We ran PBEsol on the band of the torsion of OH bonded to Hf (mixed with the skeletal bend at Hf bonded to Cl and four O; the lower in wavenumber of 2 such; one mode per cell) at the reacting site before the step O-HfCl(OH)2* + H2O → O-Hf(OH)3* + HCl (earlier: HfCl4 binds at O-H and loses Cl as HCl, then H2O replaces the grafted group's Cl with OH, releasing HCl (twice)) on OH-terminated α-cristobalite SiO2(101) with 4.9 single Si-OH groups per nm² (computational cell 1.6 nm² in area) (remark: not checked against measurements; less sure, as it couples to atoms that were held) and found that its IR intensity per cell from the dynamic dipole normal to the surface is 45 km/mol.